{"compound": "SrNi2Si2", "space_group": "I4/mmm, tetragonal", "system": "neutral silicon-on-nickel antisite (Si_Ni), simulation box of 25 atoms", "method": "HISS", "near-Fermi-level density of states (DOS, window half-width ≈ 0.4 eV) [states/eV per atom]": 0.335}
{"compound": "Ir3Cu", "space_group": "C2/m, monoclinic", "system": "neutral copper-on-iridium antisite (Cu_Ir) (next to 4 Cu and 8 Ir), simulation box of 36 atoms", "method": "HSE06", "near-Fermi-level density of states (DOS, window half-width ≈ 0.4 eV) [states/eV per atom]": 0.572}
{"compound": "NbMo2CrC2", "space_group": "P3m1", "system": "Zr substituting for Nb, 1 in 4", "method": "r2SCAN", "remark": "doubtful: the average over energy may be far from the value at the Fermi level itself, and can even change the other way", "near-Fermi-level density of states (DOS, window half-width ≈ 0.4 eV) [states/eV per atom]": 0.552}
{"compound": "Ti2TaMn", "space_group": "P4/mmm, tetragonal", "system": "titanium-site zirconium (Zr_Ti), 1 in every 16 substituted", "method": "HSE03", "near-Fermi-level density of states (DOS, window half-width ≈ 0.4 eV) [states/eV per atom]": 0.667}
{"compound": "Ir2AuZn3", "space_group": "Cmmm, orthorhombic", "system": "neutral iridium vacancy (V_Ir), simulation box of 24 atoms", "method": "HISS", "near-Fermi-level density of states (DOS, window half-width ≈ 0.4 eV) [states/eV per atom]": 0.197}
{"compound": "Ru6Ge2Si", "space_group": "P-62m, hexagonal", "method": "optB88-vdW", "near-Fermi-level density of states (DOS, window half-width ≈ 0.4 eV) [states/eV per atom]": 1.206}
{"compound": "Ca2MgCu3As4", "space_group": "P-4m2", "method": "r2SCAN", "near-Fermi-level density of states (DOS, window half-width ≈ 0.4 eV) [states/eV per atom]": 0.125}
{"compound": "L12 Ni3Ge", "system": "germanium-site rhodium (Rh_Ge), 1 in every 8 substituted", "method": "HSE06", "near-Fermi-level density of states (DOS, window half-width ≈ 0.4 eV) [states/eV per atom]": 0.579}
{"compound": "FeCoPt6Cu8", "space_group": "P-1, triclinic", "method": "HSE06", "near-Fermi-level density of states (DOS, window half-width ≈ 0.4 eV) [states/eV per atom]": 0.251, "near-EF spin polarization [%]": -3.77, "maximum site-projected spin moment [μB]": 3.458}
{"compound": "Pd6AgBi", "space_group": "P4/mmm, tetragonal", "system": "neutral bismuth interstitial (Bi_i), simulation box of 32 atoms", "method": "PBEsol", "near-Fermi-level density of states (DOS, window half-width ≈ 0.4 eV) [states/eV per atom]": 0.577}
{"compound": "Cu3Zn", "space_group": "C2/m, monoclinic", "system": "neutral copper-on-zinc antisite (Cu_Zn), simulation box of 32 atoms", "method": "HSEsol", "near-Fermi-level density of states (DOS, window half-width ≈ 0.4 eV) [states/eV per atom]": 0.207}
{"compound": "Ca2PdZn4Si3", "space_group": "P-4m2, tetragonal", "system": "zinc-site indium (In_Zn) (site 1 of 3), 1 in every 12 substituted", "method": "HSEsol", "near-Fermi-level density of states (DOS, window half-width ≈ 0.4 eV) [states/eV per atom]": 0.244}